First-principles data

We ran HSE on the (1 0 0) face of CaNi₂Ga₂ (space group No. 139) (6.1 Å thick film) (remark: doubtful) and found that its workfunction is 3.88 eV.
We ran GGA-PBEsol on a (100) film of ScAgGa (about 9 Å thick ({11-20} on the underlying hexagonal axes), with Pd for the outermost Ag) and found that its workfunction is 4.35 eV.
When the (010) surface of Y5ZrN6 (space group C2/m) (15.3 Å film) is calculated with TASK (remark: doubtful), the workfunction is 2.20 eV.
When a (112̄0) thin film of InAu₂SbBi₂ (roughly 9 angstroms thick, using the ordered phase's crystallographic axes, outermost indium atoms replaced by aluminum) is calculated with HSE, the workfunction is 4.16 eV.